First-principles data

With r2SCAN+rVV10, we obtain for KCu3Te2 (#12) a density of 5.90 g/cc, a signed distance to the hull of all other phases (positive above) of 25 meV/atom and an energy of cohesion of 3.44 eV/atom.
With r2SCAN+rVV10, we obtain for thallium triiodide (#12) a density of 5.80 g/cc, a signed distance to the hull of all other phases (positive above) of 43 meV/atom and an energy of cohesion of 2.02 eV/atom.